Calculated properties

crystal & space group & system & functional & cell volume per atom [Å³ per atom] \\
\hline
BaPtZnAl2 & I4mm & - & SevenNet-l3i5 (machine-learned potential) & 22.3 \\
trigonal strontium magnesium nitride (SrMg$_2$N$_2$) & P-3m1, no. 164 & +1% biaxial strain in the (0001) plane & r2SCAN0 & 14.3 \\
pyrite-type magnesium peroxide & - & -3% biaxial strain in the (001) plane & r²SCAN & 9.0 \\
cubic Nb-Ni-Cu-Al compound NbNiCuAl & F-43m, no. 216 & - & HSE06 & 13.5 \\